Computed values

Crystal; System; Theory; Remark; Bader effective charge of iridium in the ground state [e]; Bader charge of Ir with the core hole (hole charge included) [e]
clean Ir(111) surface; "surface Ir atom (bonded to 9 Ir, and to N and Zr of the adsorbate; 0.2 Å above the adsorbate-free surface's top heavy atom; one of 2 alike) beside reacted ZrCp(NMe2)3 (split into C9H17N2Zr (on Ir) and C2H6N (on Ir)), surface coverage 0.98 nm⁻²"; r²SCAN on r²SCAN+rVV10 geometries; other products may be lower; -0.01; -0.15